## amorphous-phase InGaZnO4, In atom (with a share of the trapped electrons; neighbours O at 2.12, 2.14 and 2.17 Å; nearest metal Zn at 2.62 Å; 2.55 Å from the defect) at interstitial H (charge -1; as a hydroxyl; nearest metals In at 2.6 Å, Zn at 2.6 Å, Ga at 2.7 Å, Ga at 2.8 Å and In at 3.0 Å)
r2SCAN meta-GGA results
remark: not checked against measurements; a learned potential made the glass; metals trap two of the electrons, and in HSE06 such forms are almost never as stable as charge +1; includes a lasting rearrangement of the glass; without the cell's charged background, about 0.2 eV higher per unit of positive charge; with the core hole its sign may differ
In 1s XPS binding energy shift (initial-state approximation) referenced to the mean of all In sites in the defect-free film: 0.16 eV
initial-state indium 1s core-electron binding energy minus that of the same atom without the defect: 0.23 eV